Computed values

[HSE06 hybrid DFT] o-HfO2 (space group Pca2_1), defect pair of an yttrium substitutional on hafnium and a hydrogen interstitial defect, charge +1, spin 1/2, about C1 symmetry, nucleus: O with 3 Hf at 2.06 to 2.31 Å and 1 O at 2.36 Å, 2.36 Å from the atom with the most spin (remark: the electron may be partly the host's own): isotropic ¹⁷O hyperfine coupling a = -40.9 MHz, axial ¹⁷O hyperfine coupling b (A∥ = a + 2b) = -48.1 MHz, quadrupole coupling eQVzz/h of ¹⁷O = -4.67 MHz, field-gradient asymmetry η = 0.44, net spin on the atom (in its Voronoi cell) = 0.294 electrons, net s spin on the atom (in its PAW sphere) = 0.007 electrons